| formula | space group | case | method | remark | result |
|---|---|---|---|---|---|
| free-standing (001) slab of polar orthorhombic (Pca21) ZrO2 with 6 cation layers | - | polar c axis, F⁻ adsorption on the positive face and F-for-O substitution on the negative face, 1 of each per 27 Å² surface cell | one-shot HSE06 on r²SCAN+rVV10 orbitals and geometries | not checked against measurements | specific surface energy (mean of both faces, relative to the crystal and free HF and H2O at 0 K) 0.94 J/m2; E_form referenced to monoclinic P21/c bulk and free molecular HF and H2O at 0 K 324.8 meV per cation; energy of the parent bulk crystal relative to the bulk monoclinic (P21/c) phase 62.4 meV per cation |
| aqueous equilibrium [SnF3]⁻ + F⁻ ⇌ [SnF4]²⁻ | - | - | DLPNO-CCSD(T)/CBS//B3LYP-D4 plus ωB97M-V/SMD solvation with no outer waters | the same calculation in ωB97M-V/SMD missed its lab check; the method's mean absolute error on like measurements is 9.5 log units | log10 K_assoc at T = 25 °C 1.1 |
| gaseous SnMe3(CF3)⁻ | - | doublet, anion of: trimethyl(trifluoromethyl)tin | ωB97X-D3(BJ) | the ion is at best metastable | maximum Hirshfeld spin population on a single CH3 ligand 0.23; Hirshfeld spin population on the CF3 ligand 0.22 |
| Ge-alloyed polar Pca2₁ ZrO2 with Ge on 6.25% of cation sites | - | epitaxially strained to the (001) plane of the polar phase at -2% biaxial strain, in its own lowest-energy orientation, single Zr30Ge2O64 SQS | r²SCAN+rVV10 | not checked against measurements | pseudocubic lattice parameter, shortest axis 4.941 angstrom; intermediate pseudocubic lattice constant 5.190 angstrom; longest cell edge in the pseudocubic setting 5.304 angstrom |
| Ru(CH3C(CH2)CH3)Cl3 adsorbed on the Al-terminated RuAl(100) surface | - | - | optB88-vdW//rev-vdW-DF2 | the same calculation in rev-vdW-DF2 missed its lab check | reaction energy to form it from solid ruthenium and gaseous CH4, HCl and H2 -1.89 eV |
| a free-standing (011) film of 8 cation layers cut from polar orthorhombic (Pca21) HfO2 | - | polar axis c, with 3 H2O taken up on each face per 37 Å² cell | r²SCAN+rVV10 | not checked against measurements | mean cation–O bond length for 3-coordinate O on the positively polarized surface 2.08 angstrom; average Bader charge of 3-fold coordinated O on the positive polar surface -1.30 e; mean metal–OH distance for OH bonded to 1 metal atom at the positive polar face 2.10 angstrom; Bader charge averaged over OH species bonded to 1 cation at the surface with positive bound charge -0.70 e; average cation–OH bond length for 2-fold coordinated OH on the positive polar surface 2.17 angstrom; mean q_Bader of OH bound to 2 cations (P+ surface) -0.71 e |
| CH3NCH2 adsorbed on (10-11)-oriented ε-TaN terminated by nitrogen atoms | - | - | rev-vdW-DF2 | this method missed its lab check on binding energies | ΔG_ads (harmonic approximation, 200 °C, 10 Pa) -1.89 eV; ΔG_ads (harmonic approximation, 300 °C, 10 Pa) -1.61 eV; ΔG_ads (harmonic approximation, 400 °C, 10 Pa) -1.34 eV |
| SiI2N(C(CH3)(NCH(CH3)2))(CH(CH3)2) adsorbed on Ni-terminated δ-Ni2Si(100) (axes b < a < c) | - | - | RPBE//rev-vdW-DF2 | the same calculation in rev-vdW-DF2 missed its lab check | E_f vs. CH4(g), NH3(g), SiH4(g), HI(g) and H2(g) 6.68 eV |
| gaseous Mo(CH3)I3 | - | - | r²SCAN-D4//ωB97X-D3(BJ) | the singlet is spin-contaminated, so the true gap may be twice this | E(singlet) − E(triplet) 43.6 kJ/mol |
| regular Hf-O bond near the interface of monoclinic HfO2(001) on amorphous SiO2 | - | 0.3 Å into the monoclinic HfO2 from interface 1, total charge 0, reaction: Hf-O + NH3 → Hf-NH2 + H-O | HSE | one path at one site in one model; not checked against measurements | energy change from the isolated neutral site and gaseous NH3 to the initial state -0.72 eV; energy of the transition state with respect to the neutral site plus free NH3 1.50 eV; E_FS − E(site⁰) − E(NH3, gas) 0.69 eV |
| SrGaGe | P63/mmc | r2SCAN structure | HSE06 + Boltzmann transport with a constant mean free path | the same calculation in r2SCAN missed its lab check; the mean Hall coefficient's sign depends on the scattering that is assumed | ordinary low-field Hall coefficient R_H for B ∥ a at 295 K (negative for electrons) -1.23 ×10⁻¹⁰ m³/C; low-field ordinary Hall coeff. (295 K, B ∥ c, n-type negative) 2.46 ×10⁻¹⁰ m³/C; ordinary R_H at 295 K (low-field limit, directional average, negative if electron-like) 0.001 ×10⁻¹⁰ m³/C |
| zero-bias junction of w-Al0.75Sc0.25N(0001) with Si-terminated NiSi2(111) on both sides | - | 8 cation planes thick, ordered alloy with zigzag chains of the rarer cation, fluorite-type NiSi2 strained to fit the film, abrupt single-domain model | LDA on r²SCAN+rVV10 geometries | not checked against measurements | electric field across the film thickness (negative when opposing the polarisation) -0.7 MV/cm |